Sc4Rh2Ga (R-3m), Zn substituting for Ga, 1 in 4 by optB86b-vdW -> mean density of states in a window of roughly ±0.4 eV centred on EF 0.697 states/eV per atom
Mg₂Cu₂HfSiO₈ (C2/m) by DFT-r2SCAN (remark: doubtful: the cell and its end members may not have kept one structure) -> E_mix (ref. MgCuHfO₄ and MgCuSiO₄, both Imma) 39.36 meV atom⁻¹